Calculated properties

Calculations on the gas-phase ligand exchange BBr3 + AlH(CH3)2 → BHBr2 + Al(CH3)2Br with ωB97X-D3(BJ) yield a reacting B-Br bond length in reactant 1 of 1.89 Å, a Mayer bond order of the reacting B-Br bond in the first reactant of 1.38, a Hirshfeld stockholder charge of the first reactant's boron atom of 0.09 e, a d(Al–H) of the reacting bond in the second reactant of 1.59 Å, a Mayer bond order of the reacting Al-H bond in the second reactant of 0.94 and a q(Al) (Hirshfeld, second reactant) of 0.55 e. With PBE0-D3(BJ), we obtain for gaseous BBr3(NMe3) a d_B-Br (central atom-ligand bond) of 2.004 Å, a d_B-N (central atom-ligand bond) of 1.637 Å, an intrinsic atomic orbital charge on the central B of -0.01 e and a QTAIM charge on the central B of 1.64 e. Calculations on the association complex formed by BBr3 and AlCl3 in the gas phase before they exchange ligands to yield BBr2Cl and AlBrCl2 (singlet state) with ωB97X-D3(BJ) yield a B-Br internuclear distance for the bond broken in going from reactants to products of 1.96 Å, a Mayer bond order for the boron–bromine bond that undergoes cleavage in the reaction of 1.10, an Al-Cl internuclear distance for the bond broken in going from reactants to products of 2.10 Å, a Mayer bond order for the aluminum–chlorine bond that undergoes cleavage in the reaction of 1.14, a B-Cl bond distance (bond that forms during the reaction) of 3.24 Å and a bond order (Mayer) of the B–Cl bond formed on going from reactants to products of 0.06. With ωB97X-D3(BJ), we obtain for the gas-phase insertion reaction of SiCl2 with BBr3 giving BBr2SiBrCl2 a reacting B-Br bond length in reactant 1 of 1.89 Å, a Mayer bond order of the reacting B-Br bond in the first reactant of 1.38 and a Hirshfeld stockholder charge of the first reactant's boron atom of 0.09 e.